Calculated properties

Sr₃RuN₃ (strontium ruthenium nitride) (P6₃/m, hexagonal) by DFT (r2SCAN) => modulus of rigidity (G) 37.5 GPa, Young's modulus of elasticity 94.4 GPa, Poisson's ratio ν 0.26, density 4.88 g/cm3, K 64.5 GPa, elastic anisotropy index Aᵁ 0.04
Sc-Fe-Cu compound Sc₂Fe₃Cu (P6₃/mmc, hexagonal) by DFT (r2SCAN) => mean Bader atomic volume of scandium 11.3 Å^3, mean Bader atomic volume of iron 16.4 Å^3, mean Bader atomic volume of copper 16.7 Å^3
SrRhSi (strontium rhodium silicide) (P4/nmm, tetragonal) by r2SCAN+rVV10 => bare Drude plasma energy 3.54 eV, smallest principal Drude plasma energy ħω_p 3.33 eV, lowest plasmon energy 10.78 eV, plasmonic FOM (−Re ε/Im ε) at 633 nm 0.40, total solar absorptance of an opaque surface 50 %, daylight transmission at 10 nm thickness 46 %
MgZn₃Sb₃ (magnesium zinc antimonide) (R-3, rhombohedral) by DFT (r2SCAN) => mean Bader effective charge QB of Mg 1.58 e, mean Bader effective charge QB of Zn 0.31 e, mean Bader effective charge QB of Sb -0.83 e
Rb₃AgSe₂O₈ (P-3m1, trigonal) by DFT (r2SCAN) => E above hull 14 meV per atom, atomisation energy per atom 3.63 eV per atom, density 4.41 g/cm3
La2Co3 (Cmce) by DFT (r2SCAN) => 44 component of the elastic stiffness tensor in Voigt notation 17.9 GPa, 55 component of the elastic stiffness tensor in Voigt notation 27.9 GPa, 66 component of the elastic stiffness tensor in Voigt notation 1.9 GPa
Ca-Pd-Ga compound Ca₂PdGa₇ (P-4m2, tetragonal) by DFT (r2SCAN) => bare Drude plasma energy 5.02 eV, smallest principal Drude plasma energy ħω_p 3.32 eV, lowest plasmon energy 13.41 eV, plasmonic FOM (−Re ε/Im ε) at 633 nm 0.02, total solar absorptance of an opaque surface 38 %, daylight transmission at 10 nm thickness 16 %
NiGa2 (Fm-3m) by DFT (r2SCAN) => dip position in the reflection spectrum 490 nm, dip reflectivity R_dip 43 %